First-principles data

Rb2Pb2Sn2O7 [P-3]
functional: MACE-MPA-0 (machine-learned potential)
elastic constant C<sub>44</sub>: 8.40 GPa
largest normal-mode wavenumber at the simulation cell's Brillouin-zone center: 716.6 cm^-1
Poisson's ratio (Voigt–Reuss–Hill average): 0.317
speed of sound (longitudinal, polycrystalline): 2.998 km s⁻¹
isotropic aggregate V<sub>S</sub>: 1.553 km s⁻¹
Debye temperature (elastic): 182.3 K

Si<sub>5</sub>C<sub>3</sub>Ge<sub>2</sub> [I-4m2]
functional: PET-OMat-S (machine-learned potential)
elastic constant C<sub>44</sub>: 93.67 GPa
Poisson's ratio (Voigt–Reuss–Hill average): 0.289
calculated Vickers hardness (empirical relation): 9.686 GPa

ZrTi4N5 [I4/m]
functional: PET-OMAD-S (machine-learned potential)
elastic constant C<sub>44</sub>: 109.4 GPa
Poisson's ratio (Voigt–Reuss–Hill average): 0.256
speed of sound (longitudinal, polycrystalline): 8.646 km s⁻¹
isotropic aggregate V<sub>S</sub>: 4.950 km s⁻¹
Debye temperature (elastic): 763.9 K

CdHg4Te5 [I-4m2]
functional: GGA-PBE
remark: doubtful
elastic constant C<sub>44</sub>: 17.28 GPa
Poisson's ratio (Voigt–Reuss–Hill average): 0.341
speed of sound (longitudinal, polycrystalline): 2.684 km s⁻¹
isotropic aggregate V<sub>S</sub>: 1.318 km s⁻¹
Debye temperature (elastic): 132.5 K

ScCrFeCoO6 [R3]
functional: GGA-PBEsol
elastic constant C<sub>44</sub>: 103.8 GPa
largest normal-mode wavenumber at the simulation cell's Brillouin-zone center: 588.7 cm^-1
largest on-site spin moment: 3.634 μB
ΔH<sub>mix</sub> relative to Cr<sub>2</sub>FeCoO<sub>6</sub> (R3) and Sc<sub>2</sub>FeCoO<sub>6</sub> (R3): -4.722 meV per atom

TiCo<sub>6</sub>Si<sub>6</sub> [P6/mmm]
functional: PET-OMat-S (machine-learned potential)
elastic constant C<sub>44</sub>: 119.6 GPa
largest normal-mode wavenumber at the simulation cell's Brillouin-zone center: 489.1 cm^-1
Poisson's ratio (Voigt–Reuss–Hill average): 0.238
speed of sound (longitudinal, polycrystalline): 7.801 km s⁻¹
isotropic aggregate V<sub>S</sub>: 4.577 km s⁻¹
Debye temperature (elastic): 664.5 K

MoGeSi [I4mm]
functional: PET-OMat-S (machine-learned potential)
elastic constant C<sub>44</sub>: 146.4 GPa
Poisson's ratio (Voigt–Reuss–Hill average): 0.183
speed of sound (longitudinal, polycrystalline): 6.930 km s⁻¹
isotropic aggregate V<sub>S</sub>: 4.315 km s⁻¹
Debye temperature (elastic): 581.3 K

ScBi<sub>2</sub>FeO<sub>6</sub> [R3]
functional: CHGNet 0.3.0 (machine-learned potential)
remark: not the ground state
elastic constant C<sub>44</sub>: 38.46 GPa
Poisson's ratio (Voigt–Reuss–Hill average): 0.304
speed of sound (longitudinal, polycrystalline): 4.240 km s⁻¹
isotropic aggregate V<sub>S</sub>: 2.251 km s⁻¹
Debye temperature (elastic): 314.9 K

Cd5S3SeTe [R3m]
functional: Stillinger-Weber (force field)
elastic constant C<sub>44</sub>: 30.35 GPa

Co<sub>2</sub>Cu<sub>2</sub>Al [I4/mmm]
functional: PET-OMat-S (machine-learned potential)
elastic constant C<sub>44</sub>: 127.1 GPa
Poisson's ratio (Voigt–Reuss–Hill average): 0.345
speed of sound (longitudinal, polycrystalline): 5.439 km s⁻¹
isotropic aggregate V<sub>S</sub>: 2.643 km s⁻¹
Debye temperature (elastic): 391.1 K

Al5P4As [I-4]
functional: PET-OMAD-S+D3(BJ) (machine-learned potential)
elastic constant C<sub>44</sub>: 54.31 GPa
Poisson's ratio (Voigt–Reuss–Hill average): 0.291
calculated Vickers hardness (empirical relation): 6.172 GPa
speed of sound (longitudinal, polycrystalline): 7.139 km s⁻¹
isotropic aggregate V<sub>S</sub>: 3.877 km s⁻¹
Debye temperature (elastic): 471.5 K

NaLiTaNbO6 [R3]
functional: MACE-MPA-0+D3(BJ) (machine-learned potential)
elastic constant C<sub>44</sub>: 60.92 GPa
largest normal-mode wavenumber at the simulation cell's Brillouin-zone center: 912.0 cm^-1
ΔH<sub>mix</sub> relative to Li<sub>2</sub>TaNbO<sub>6</sub> (R3) and Na<sub>2</sub>TaNbO<sub>6</sub> (R3): 20.21 meV per atom
Poisson's ratio (Voigt–Reuss–Hill average): 0.259
speed of sound (longitudinal, polycrystalline): 5.947 km s⁻¹
isotropic aggregate V<sub>S</sub>: 3.393 km s⁻¹

Sc<sub>2</sub>In<sub>3</sub>Al<sub>2</sub>N<sub>7</sub> [R3m]
functional: PET-OMAD-S+D3(BJ) (machine-learned potential)
elastic constant C<sub>44</sub>: 111.3 GPa
Poisson's ratio (Voigt–Reuss–Hill average): 0.257

PtPd<sub>2</sub>Bi<sub>3</sub> [R-3c]
functional: PET-OMAD-S (machine-learned potential)
elastic constant C<sub>44</sub>: 36.83 GPa
Poisson's ratio (Voigt–Reuss–Hill average): 0.375
speed of sound (longitudinal, polycrystalline): 3.288 km s⁻¹
isotropic aggregate V<sub>S</sub>: 1.470 km s⁻¹
Debye temperature (elastic): 175.5 K

InAlO3 [R3c]
functional: MACE-MPA-0+D3(BJ) (machine-learned potential)
elastic constant C<sub>44</sub>: 91.22 GPa

PtCu5 [P-3m1]
functional: MACE-MPA-0 (machine-learned potential)
elastic constant C<sub>44</sub>: 48.43 GPa
Poisson's ratio (Voigt–Reuss–Hill average): 0.331

RuFe<sub>2</sub>Ni [P4/mmm]
functional: PET-OMat-S (machine-learned potential)
elastic constant C<sub>44</sub>: 90.09 GPa

In<sub>2</sub>CS [R3m]
functional: GGA-PBEsol
remark: doubtful
elastic constant C<sub>44</sub>: 19.88 GPa
Poisson's ratio (Voigt–Reuss–Hill average): 0.323
speed of sound (longitudinal, polycrystalline): 4.577 km s⁻¹
isotropic aggregate V<sub>S</sub>: 2.343 km s⁻¹
Debye temperature (elastic): 285.4 K

Co<sub>2</sub>NiAg [P3m1]
functional: EAM (force field)
elastic constant C<sub>44</sub>: 42.89 GPa

Cu2ScGaO4 [P-3m1]
functional: SevenNet-0 (machine-learned potential)
elastic constant C<sub>44</sub>: 15.73 GPa
Poisson's ratio (Voigt–Reuss–Hill average): 0.373

Sn<sub>3</sub>Si<sub>4</sub>Ge<sub>7</sub> [R3m]
functional: GFN1-xTB (tight binding)
elastic constant C<sub>44</sub>: 24.58 GPa
Poisson's ratio (Voigt–Reuss–Hill average): 0.314
calculated Vickers hardness (empirical relation): 4.310 GPa

Zn6Te3S2Se [P-4m2]
functional: PET-OMAD-S (machine-learned potential)
elastic constant C<sub>44</sub>: 34.28 GPa
largest normal-mode wavenumber at the simulation cell's Brillouin-zone center: 289.6 cm^-1
ΔH<sub>mix</sub> relative to Zn<sub>6</sub>S<sub>5</sub>Se (P-4m2) and Zn<sub>6</sub>Te<sub>5</sub>Se (P-4m2): 40.69 meV per atom

ZnSnBr<sub>6</sub> [R3]
functional: PET-OMAD-S+D3(BJ) (machine-learned potential)
elastic constant C<sub>44</sub>: 7.73 GPa
Poisson's ratio (Voigt–Reuss–Hill average): 0.255

In<sub>2</sub>AlNP<sub>2</sub> [P3m1]
functional: GGA-PBEsol
elastic constant C<sub>44</sub>: 32.53 GPa
Poisson's ratio (Voigt–Reuss–Hill average): 0.314
calculated Vickers hardness (empirical relation): 5.549 GPa
speed of sound (longitudinal, polycrystalline): 5.457 km s⁻¹
isotropic aggregate V<sub>S</sub>: 2.844 km s⁻¹
Debye temperature (elastic): 347.6 K

WC-type niobium(III) nitride
functional: MACE-MPA-0 (machine-learned potential)
elastic constant C<sub>44</sub>: 138.1 GPa

GaAlNP [P3m1]
functional: GGA-PBEsol
remark: doubtful
elastic constant C<sub>44</sub>: 48.94 GPa
Poisson's ratio (Voigt–Reuss–Hill average): 0.288
calculated Vickers hardness (empirical relation): 8.234 GPa
speed of sound (longitudinal, polycrystalline): 6.925 km s⁻¹
isotropic aggregate V<sub>S</sub>: 3.780 km s⁻¹
Debye temperature (elastic): 504.4 K

B3N2P [P3m1]
functional: PET-OMat-S (machine-learned potential)
elastic constant C<sub>44</sub>: 201.2 GPa
Poisson's ratio (Voigt–Reuss–Hill average): 0.191
calculated Vickers hardness (empirical relation): 29.32 GPa
speed of sound (longitudinal, polycrystalline): 12.45 km s⁻¹
isotropic aggregate V<sub>S</sub>: 7.700 km s⁻¹
Debye temperature (elastic): 1279 K

CdZn2TeSe2 [P3m1]
functional: Stillinger-Weber (force field)
elastic constant C<sub>44</sub>: 28.59 GPa
largest normal-mode wavenumber at the simulation cell's Brillouin-zone center: 309.3 cm^-1
ΔH<sub>mix</sub> relative to CdZn<sub>2</sub>Se<sub>3</sub> (P3m1) and CdZn<sub>2</sub>Te<sub>3</sub> (P3m1): 2.091 meV per atom

CsErSe4 [P4/nbm, tetragonal]
functional: MACE-MPA-0 (machine-learned potential)
remark: not the ground state
elastic constant C<sub>44</sub>: 10.93 GPa
Poisson's ratio (Voigt–Reuss–Hill average): 0.301
speed of sound (longitudinal, polycrystalline): 3.269 km s⁻¹
isotropic aggregate V<sub>S</sub>: 1.743 km s⁻¹
Debye temperature (elastic): 187.3 K

Ni<sub>3</sub>CuAl<sub>4</sub> [R-3m]
functional: MACE-MPA-0 (machine-learned potential)
elastic constant C<sub>44</sub>: 52.98 GPa
Poisson's ratio (Voigt–Reuss–Hill average): 0.335

Ta<sub>3</sub>NbV<sub>2</sub>N<sub>6</sub> [P-6]
functional: PET-OMat-S (machine-learned potential)
elastic constant C<sub>44</sub>: 162.4 GPa
largest normal-mode wavenumber at the simulation cell's Brillouin-zone center: 712.2 cm^-1
ΔH<sub>mix</sub> relative to TaNbN<sub>2</sub> (P-6) and TaVN<sub>2</sub> (P-6): 6.645 meV per atom
Poisson's ratio (Voigt–Reuss–Hill average): 0.279
speed of sound (longitudinal, polycrystalline): 6.911 km s⁻¹
isotropic aggregate V<sub>S</sub>: 3.827 km s⁻¹

Ca<sub>3</sub>Ag<sub>3</sub>P<sub>2</sub>As [P-62m]
functional: PET-MAD-S 1.6 (machine-learned potential)
elastic constant C<sub>44</sub>: 44.36 GPa
Poisson's ratio (Voigt–Reuss–Hill average): 0.248
speed of sound (longitudinal, polycrystalline): 4.867 km s⁻¹
isotropic aggregate V<sub>S</sub>: 2.818 km s⁻¹
Debye temperature (elastic): 340.8 K